Calculations on La on Zr's site next to a vacancy of O in HfZrO4 (Pc) (on the O site with 1 Hf + 2 Zr neighbours at a mean 2.11 Å, net spin 1 μB at charge +2 and 0 μB at charge +1) with HISS (remark: such values missed their lab check) yield an accepting-mode phonon energy ħΩ for charge state +2, along the +2/+1 configuration coordinate of 29 meV, a Franck–Condon shift d$_{FC}$ in charge state +1, from the geometry of charge state +2 of 1.48 eV, a S (q = +1, from the q = +2 geometry) of 43, an accepting-mode phonon energy ħΩ for charge state +1, along the +2/+1 configuration coordinate of 31 meV and a photoluminescence linewidth at 0 K for recombination of a conduction-band electron with the defect in charge state +2 of 0.58 eV.